Simulation summary

According to DFT (PBEsol), HgMgSi2As4 (space group I-4, No. 82) has a mean electron mass of 0.07 electron masses. According to DFT-LDA, KNa4CuO2Se (space group P4/mmm) has a mean electron mass of 0.59 electron masses.